First-principles data

Within r2SCAN+rVV10 with HSE06 band edges, SrPd2(100) (Fd-3m) on top of CaHBr(001) (P4/nmm) (remark: this method failed a lab check: a barrier's change between two metals on one substrate) is found to have an E_c − E_F at the interface of 1.09 eV and an E_F − E_v at the interface of 4.07 eV.
Te in place of Si at the interface of Ti5Si3(0001) on Si(111) (0.65×10¹⁴ per cm²) was studied in r2SCAN (remark: another sort of site lies lower; the contact is strongly strained; the reference site may not be converged; an idealized interface; this method failed its lab check), where its ΔE_seg (bulk Si → interface) equals -2.04 eV and its segregation energy from bulk Ti5Si3 equals -0.49 eV.
Ge(001)/TiGe2(010) heterointerface with S atoms occupying Ge sites (sheet concentration of 1.24×10¹⁴ atoms/cm²) was studied in r2SCAN (remark: the Fermi level reaches a band edge; an idealized interface; this method failed its lab check), where its dopant-induced shift of the electron Schottky barrier equals 0.02 eV.
P21/m PbTi3O7(100) on F-43m SiGe(110) was studied in r2SCAN+rVV10, where its work of separation equals 1.48 J m⁻², its shortest interatomic distance across the interface equals 1.64 Å and its interface dipole equals -1.27 eV.
Within r2SCAN+rVV10, the CdSiAs2(101) (I-42d)/TaRuSb(110) (F-43m) interface is found to have a work of separation of 1.76 J m⁻², a shortest interatomic distance across the interface of 2.45 Å and an interface dipole of 0.31 eV.
Within r2SCAN+rVV10, the Sr4As2O(001) (I4/mmm)/Bi2Se3(0001) (R-3m) interface is found to have a work of separation of 0.58 J m⁻², a shortest interatomic distance across the interface of 3.22 Å and an interface dipole of -1.35 eV.
Within HSE06, CdSnP2(100) (I-42d)/CuAlTe2(001) (I-42d), fit 2 (remark: not checked against measurements) is found to have a valence band offset (CdSnP2 relative to CuAlTe2) of -0.75 eV and a conduction band offset (CdSnP2 relative to CuAlTe2) of -1.65 eV.
ZnAl2Te4(100) (I-4)/Sr2Nb2O7(010) (Cmc21) was studied in r2SCAN+rVV10 with HSE06 band edges, where its valence band offset (ZnAl2Te4 relative to Sr2Nb2O7) equals 1.14 eV and its conduction band offset (ZnAl2Te4 relative to Sr2Nb2O7) equals -0.72 eV.
V3B2(100) (P4/mbm) on top of BaSe(100) (Fm-3m) was studied in r2SCAN+rVV10 with HSE06 band edges (remark: this method failed a lab check: a barrier's change between two metals on one substrate), where its E_c − E_F at the interface equals 0.25 eV and its E_F − E_v at the interface equals 2.42 eV.
the YIr2(110) (Fd-3m)/RbTmO2(10-14) (R-3m) interface was studied in r2SCAN+rVV10, where its shortest interatomic distance across the interface equals 2.07 Å and its interface dipole equals 3.18 eV.
Within r2SCAN, AlGaN2(0001) with a Ti2N overlayer is found to have an interfacial energy σ of -0.07 J m⁻².
a Ti0.8Al0.2O1.9/GaAs stack was studied in dielectric-dependent PBE0 (remark: a learned potential made the glass; this method failed its lab check), where its theoretical insulator bandgap E_g equals 4.718 eV.
the Ga2O3(100) (C2/m)/BaZrO3(100) (Pm-3m) interface was studied in r2SCAN+rVV10, where its work of separation equals 1.80 J m⁻², its shortest interatomic distance across the interface equals 2.03 Å and its interface dipole equals 1.46 eV.
an Al2O3/GaN stack was studied in dielectric-dependent PBE0 (remark: a learned potential made the glass), where its theoretical insulator bandgap E_g equals 7.250 eV.
the TaTe2(20-1) (C2/m)/TiB(101) (Pnma) interface was studied in r2SCAN+rVV10, where its work of separation equals 2.17 J m⁻², its shortest interatomic distance across the interface equals 2.67 Å and its contact potential difference Φ(TaTe2) − Φ(TiB) equals 1.06 eV.
RuAs2(010) (Pnnm)/BAs(110) (F-43m) was studied in r2SCAN+rVV10 with HSE06 band edges, where its valence band offset (RuAs2 relative to BAs) equals -0.47 eV and its conduction band offset (RuAs2 relative to BAs) equals -1.23 eV.
Within r2SCAN, c-BN(110) with a Rh overlayer is found to have an interfacial energy σ of 3.83 J m⁻².
Within r2SCAN with HSE06 band edges, Ge(001) with a TiRe overlayer (remark: this method failed its lab check) is found to have an E_c − E_F at the interface of 0.50 eV and an E_F − E_v at the interface of 0.15 eV.
Within r2SCAN+rVV10, Pt(001) on MgO(110) (rock salt structure) (remark: this method failed a lab check: a work of adhesion's change between two substrates) is found to have a work of separation of 2.05 J m⁻², an effective work of adhesion min(W_sep, 2γ_metal) of 2.05 J m⁻² and a contact angle θ of 100 degrees. Measurements on Pt on MgO find a work of adhesion of 1.51 J/m² ((100) face, solid metal particles, ultrahigh vacuum, GISAXS particle shape).
Within r2SCAN with HSE06 band edges, ZnO(0001) with a ScIr2 overlayer (remark: this method failed its lab check) is found to have an E_c − E_F at the interface of -0.43 eV and an E_F − E_v at the interface of 2.93 eV.
Within r2SCAN with HSE06 band edges, GaAs(110) with a VSn2 overlayer (remark: this method failed its lab check) is found to have an E_c − E_F at the interface of 0.89 eV and an E_F − E_v at the interface of 0.34 eV.
MgO(100) (Fm-3m)/K2HgO2(001) (I4/mmm) was studied in r2SCAN+rVV10 with HSE06 band edges, where its valence band offset (MgO relative to K2HgO2) equals -1.15 eV and its conduction band offset (MgO relative to K2HgO2) equals 2.26 eV.
ZnSnP2(100) (I-42d)/InGaP2(001) (P-4m2) [zincblende (100)], fit 2 was studied in r2SCAN+rVV10 with dielectric-dependent hybrid r2SCAN band edges (remark: not checked against measurements), where its valence band offset (ZnSnP2 relative to InGaP2) equals 0.10 eV and its conduction band offset (ZnSnP2 relative to InGaP2) equals -0.02 eV.
the Co2Si(100) (Pnma)/CaGe2O5(10-1) (P-1) interface was studied in r2SCAN+rVV10 (remark: this method failed a lab check: work of separation), where its work of separation equals 2.29 J m⁻².
Within r2SCAN+rVV10, the DyH2(111) (Fm-3m)/RbYS2(10-14) (R-3m) interface (remark: this method failed a lab check: work of separation) is found to have a work of separation of 0.57 J m⁻².
VIr3 on 6H-SiC(0001) was studied in r2SCAN with HSE06 band edges (remark: this method failed its lab check), where its E_c − E_F at the interface equals 1.70 eV and its E_F − E_v at the interface equals 1.21 eV.
MgS0.8125Se0.1875/Hg0.125Zn0.875S0.125Se0.875 on GaAs(001) was studied in HSE06 with spin–orbit coupling, where its conduction band offset (Hg0.125Zn0.875S0.125Se0.875 relative to MgS0.8125Se0.1875) equals -0.789 eV, its valence band offset (MgS0.8125Se0.1875 relative to Hg0.125Zn0.875S0.125Se0.875) equals -1.390 eV, its theoretical band gap E_g of MgS0.8125Se0.1875 equals 4.106 eV and its theoretical band gap E_g of Hg0.125Zn0.875S0.125Se0.875 equals 1.927 eV.
Within r2SCAN+rVV10, I4/mmm Ba2HfS4(001) on P63/mmc K3As(0001) is found to have a work of separation of 0.41 J m⁻², a shortest interatomic distance across the interface of 2.94 Å and an interface dipole of 0.80 eV.
Within r2SCAN+rVV10, the MgAl2O4(111) (Fd-3m)/La4Ti3O12(0001) (R-3) interface is found to have a work of separation of 3.26 J m⁻², a shortest interatomic distance across the interface of 1.83 Å and an interface dipole of -0.98 eV.
WSi2 on InAs(001) was studied in r2SCAN with HSE06 band edges (remark: this method failed a lab check: a barrier's change between two contacts on one III–V crystal; this method failed a lab check: a barrier's change between two nitrides or other such compounds on Si or Ge), where its E_c − E_F at the interface equals -0.28 eV and its E_F − E_v at the interface equals 0.53 eV.
Within r2SCAN+rVV10 with HSE06 band edges, Fd-3m La2Hf2O7(110) on Cmcm CaPtO3(110) is found to have a valence band offset (La2Hf2O7 relative to CaPtO3) of -0.73 eV and a conduction band offset (La2Hf2O7 relative to CaPtO3) of 2.07 eV.
Within dielectric-dependent PBE0, a Sc0.6Nb0.4O1.38N0.35/GaN stack (remark: a learned potential made the glass) is found to have a theoretical insulator bandgap E_g of 4.114 eV.